CoMn5V6 (space group Immm, orthorhombic) by r2SCAN → V 3d projected DOS at the Fermi level (states/eV per V atom) 0.48, Mn 3d projected DOS at the Fermi level (states/eV per Mn atom) 0.36, Co 3d projected DOS at the Fermi level (states/eV per Co atom) 0.36
Pu3YO8 (space group R-3m, rhombohedral) by r²SCAN+U → Y 4d projected DOS at the Fermi level (states/eV per Y atom) 0.024, Pu 6d projected DOS at the Fermi level (states/eV per Pu atom) 0.017, Pu 5f projected DOS at the Fermi level (states/eV per Pu atom) 0.65, O 2p projected DOS at the Fermi level (states/eV per O atom) 0.16
In3RhLa6 (space group Pnnm, orthorhombic) by r2SCAN → La 5d projected DOS at the Fermi level (states/eV per La atom) 0.79, La 4f projected DOS at the Fermi level (states/eV per La atom) 0.11, Rh 4d projected DOS at the Fermi level (states/eV per Rh atom) 0.21, In 5s projected DOS at the Fermi level (states/eV per In atom) 0.018, In 5p projected DOS at the Fermi level (states/eV per In atom) 0.56
NiYCa (space group Cmcm, orthorhombic) by r2SCAN → Ca 3d projected DOS at the Fermi level (states/eV per Ca atom) 0.47, Y 4d projected DOS at the Fermi level (states/eV per Y atom) 0.85, Ni 3d projected DOS at the Fermi level (states/eV per Ni atom) 0.30
Al9Pd2Ba (space group P6/mmm, hexagonal) by r2SCAN → Ba 5d projected DOS at the Fermi level (states/eV per Ba atom) 0.55, Pd 4d projected DOS at the Fermi level (states/eV per Pd atom) 0.17, Al 3p projected DOS at the Fermi level (states/eV per Al atom) 0.19
MnCuKSe2S (space group Cmcm, orthorhombic) by r2SCAN → Cu 3d projected DOS at the Fermi level (states/eV per Cu atom) 0.43, Mn 3d projected DOS at the Fermi level (states/eV per Mn atom) 0.22, Se 4p projected DOS at the Fermi level (states/eV per Se atom) 0.38, S 3p projected DOS at the Fermi level (states/eV per S atom) 0.56
ordered Hf0.5Zr0.5Ir3 (space group P4/mmm, tetragonal) by r2SCAN → Hf 5d projected DOS at the Fermi level (states/eV per Hf atom) 0.35, Zr 4d projected DOS at the Fermi level (states/eV per Zr atom) 0.27, Ir 5d projected DOS at the Fermi level (states/eV per Ir atom) 0.63
HfZr3N (space group Pm-3m) by r2SCAN → Hf 5d projected DOS at the Fermi level (states/eV per Hf atom) 1.57, Zr 4d projected DOS at the Fermi level (states/eV per Zr atom) 0.68, N 2p projected DOS at the Fermi level (states/eV per N atom) 0.055
Zn2Sm (space group Imma, orthorhombic) by r2SCAN → Sm 5d projected DOS at the Fermi level (states/eV per Sm atom) 1.41, Zn 3d projected DOS at the Fermi level (states/eV per Zn atom) 0.014
Co2Ni2Pt7 (space group P-1) by r2SCAN → Co 3d projected DOS at the Fermi level (states/eV per Co atom) 1.03, Ni 3d projected DOS at the Fermi level (states/eV per Ni atom) 0.88, Pt 5d projected DOS at the Fermi level (states/eV per Pt atom) 0.57
AuLi2 (space group Pnma, orthorhombic) by r2SCAN → Au 5d projected DOS at the Fermi level (states/eV per Au atom) 0.043
Y3ZnGa3Sn2 (space group P-62m) by r2SCAN → Y 4d projected DOS at the Fermi level (states/eV per Y atom) 0.68, Zn 3d projected DOS at the Fermi level (states/eV per Zn atom) 0.014, Ga 4s projected DOS at the Fermi level (states/eV per Ga atom) 0.036, Ga 4p projected DOS at the Fermi level (states/eV per Ga atom) 0.19, Sn 5s projected DOS at the Fermi level (states/eV per Sn atom) 0.011, Sn 5p projected DOS at the Fermi level (states/eV per Sn atom) 0.17
GaAu2BaGe (space group P4/nmm, tetragonal) by r2SCAN → Ba 5d projected DOS at the Fermi level (states/eV per Ba atom) 0.53, Au 5d projected DOS at the Fermi level (states/eV per Au atom) 0.11, Ga 4s projected DOS at the Fermi level (states/eV per Ga atom) 0.071, Ga 4p projected DOS at the Fermi level (states/eV per Ga atom) 0.81, Ge 4s projected DOS at the Fermi level (states/eV per Ge atom) 0.065, Ge 4p projected DOS at the Fermi level (states/eV per Ge atom) 0.43
Al4GaZn4 (space group I4/mmm, tetragonal) by r2SCAN → Zn 3d projected DOS at the Fermi level (states/eV per Zn atom) 0.014, Ga 4s projected DOS at the Fermi level (states/eV per Ga atom) 0.21, Ga 4p projected DOS at the Fermi level (states/eV per Ga atom) 0.20, Al 3p projected DOS at the Fermi level (states/eV per Al atom) 0.29
LaNi2In5 (space group Immm) by r2SCAN → La 5d projected DOS at the Fermi level (states/eV per La atom) 0.53, La 4f projected DOS at the Fermi level (states/eV per La atom) 0.11, Ni 3d projected DOS at the Fermi level (states/eV per Ni atom) 0.39, In 5s projected DOS at the Fermi level (states/eV per In atom) 0.041, In 5p projected DOS at the Fermi level (states/eV per In atom) 0.21
Bi3Sc5 (space group Pnma, orthorhombic) by r2SCAN → Sc 3d projected DOS at the Fermi level (states/eV per Sc atom) 1.02, Bi 6s projected DOS at the Fermi level (states/eV per Bi atom) 0.004, Bi 6p projected DOS at the Fermi level (states/eV per Bi atom) 0.072